Computed values

the Br⁻ + GeI⁺ ion-pair channel of gas-phase GeBrI under electron impact was studied in PBE0-D3(BJ)//ωB97X-D3(BJ) (remark: not checked against measurements), where its thermodynamic energy threshold E_thr at 0 K equals 7.38 eV.